Calculated properties

| Crystal | Symmetry | Theory | D(E$_{F}$) [per eV per atom] |
|---|---|---|---|
| orthorhombic intermetallic Sr$_{3}$Pd$_{3}$Zn | Cmcm | r2SCAN meta-GGA | 0.42 |
| Ho6Co2Ga | Immm | r2SCAN meta-GGA | 0.66 |
| orthorhombic intermetallic Mg$_{5}$Au$_{2}$In$_{4}$ | Pbam | r2SCAN meta-GGA | 0.33 |
| monoclinic GeSe$_{2}$F$_{5}$ | C2/m | r2SCAN+rVV10 | 0.12 |
| orthorhombic intermetallic Y$_{4}$Cu$_{3}$Au | Pmm2 | r2SCAN meta-GGA | 0.81 |
| orthorhombic intermetallic Y$_{2}$Ir$_{3}$Al$_{5}$ | Cmc2$_{1}$ | r2SCAN meta-GGA | 0.45 |
| monoclinic intermetallic La$_{5}$Y$_{6}$Sc | C2/m | r2SCAN meta-GGA | 1.00 |
| tetragonal intermetallic ZrTiSn | P4/nmm | r2SCAN meta-GGA | 0.54 |
| hcp Gd | P63/mmc | r2SCAN meta-GGA | 0.55 |
| scandium manganese carbide Sc3MnC4 | Immm | r2SCAN meta-GGA | 0.25 |
| orthorhombic intermetallic Sc$_{6}$PdGa$_{5}$ | Cmmm | r2SCAN meta-GGA | 0.59 |
| orthorhombic LaPd$_{2}$Si (lanthanum palladium silicide) | Cmcm | r2SCAN meta-GGA | 0.54 |
| rhombohedral intermetallic Ti$_{3}$Nb$_{3}$Ir$_{2}$ | R32 | r2SCAN meta-GGA | 0.60 |
| V6Ge2B | P-62m | r2SCAN meta-GGA | 0.58 |
| monoclinic PtVTe$_{2}$ (platinum vanadium telluride) | P2$_{1}$/c | r2SCAN+rVV10 | 0.35 |
| PdPt6Cu5 | P2/m | r2SCAN meta-GGA | 0.86 |
| orthorhombic SrRh$_{3}$Ge$_{2}$ (strontium rhodium germanide) | Imma | r2SCAN meta-GGA | 0.35 |
| cubic V$_{3}$Zn$_{3}$N (vanadium zinc nitride) | Fd-3m | r2SCAN meta-GGA | 0.65 |
| orthorhombic intermetallic BaAu$_{2}$Al | Pnma | r2SCAN meta-GGA | 0.44 |
| tetragonal intermetallic MgNb$_{4}$Rh$_{5}$ | P4/mmm | r2SCAN meta-GGA | 0.79 |
| orthorhombic MnFeSi (manganese iron silicide) | Pnma | r2SCAN meta-GGA | 0.29 |
| monoclinic intermetallic La$_{3}$Ir$_{4}$Al$_{7}$ | C2/m | r2SCAN meta-GGA | 0.49 |
| hexagonal intermetallic SrAg$_{5}$ | P6/mmm | r2SCAN meta-GGA | 0.38 |
| orthorhombic intermetallic Y$_{2}$ZrRu$_{3}$ | Cmmm | r2SCAN meta-GGA | 0.50 |
| NpAsS | P21/m | r2SCAN meta-GGA | 0.11 |
| beta-gadolinium dihydride | - | r2SCAN meta-GGA | 0.23 |
| orthorhombic CsUTiTe$_{5}$ (cesium uranium titanium telluride) | Pmma | r2SCAN+rVV10 | 0.29 |
| cubic intermetallic CaLaAgIn | F-43m | r2SCAN meta-GGA | 0.68 |
| monoclinic intermetallic Cr$_{2}$Zn$_{2}$Al$_{7}$ | C2/m | r2SCAN meta-GGA | 0.36 |
| tetragonal Sc$_{2}$SnTe (scandium tin telluride) | I4$_{1}$/amd | r2SCAN+rVV10 | 0.18 |
| rhombohedral AgBiIn$_{4}$Se$_{8}$ (silver bismuth indium selenide) | R3m | r2SCAN+rVV10 | 0.026 |
| orthorhombic intermetallic LaYCu$_{10}$ | Pmmm | r2SCAN meta-GGA | 0.52 |